First-principles data

crystal	space group	theory	D(E_F) with spin-orbit interaction [per eV per atom]
CrMnIrGa	F-43m	r²SCAN	0.40
SrCuThSe4	P2_1/m	r2SCAN+rVV10	0.08
YIrBi	F-43m	r2SCAN+rVV10	0.90
CaMgAuIn	Amm2	r²SCAN	0.39